{"compound": "Si dangling bond back-bonded to one Ge, one O and one Si near the interface of HfO2/SiO2 on Si0.75Ge0.25(001) pseudomorphically strained to Si", "system": "0.6 Å into the Si0.75Ge0.25 from interface 1, the upper (001) face of Si0.75Ge0.25 against SiO2, total charge 0, reaction: Si• + H2O → Si-OH + H", "method": "LC-ωPBE", "remark": "one path at one site in one model; the released atom ends up bonded, not free; an end point may not be fully relaxed; the path dips below its start; not checked against measurements", "forward barrier [eV]": 0.66}
{"compound": "regular Si-Si bond near the SiO2/Si0.5Ge0.5(001) interface with Si0.5Ge0.5 strained to Si", "system": "1.6 Å into the Si0.5Ge0.5 from interface 1, total charge 0, reaction: Si-Si + HCl → Si-Cl + H-Si", "method": "r2SCAN+rVV10", "remark": "one path at one site in one model; more than one step, with one saddle converged; not checked against measurements", "forward barrier [eV]": 1.32, "reverse barrier [eV]": 0.82}
{"compound": "silicon dangling bond with C_2O back-bonds near the interface of a SiO2 layer on 3C-SiC(001)", "system": "0.8 Å into the 3C-SiC from interface 1, total charge 0, reaction: Si• + H2O → Si-OH + H", "method": "HSE06", "remark": "one path at one site in one model; the bonds that change differ from those named; a higher saddle may be missing; not checked against measurements", "forward barrier [eV]": 2.45}
{"compound": "an As dangling bond (backed by one Al, one Ga and one In) near the interface of Al2O3 on As-terminated In0.5Ga0.5As(001)", "system": "1.0 Å into the In0.5Ga0.5As from interface 2, the lower As-terminated (001) face of In0.5Ga0.5As against Al2O3, total charge 0, reaction: As-H + HCl → As-Cl + H2", "method": "RPBE", "remark": "one path at one site in one model; an end point may not be fully relaxed; the climb out of an intermediate well exceeds this barrier; more than one step, with one saddle converged; not checked against measurements", "forward barrier [eV]": 0.19}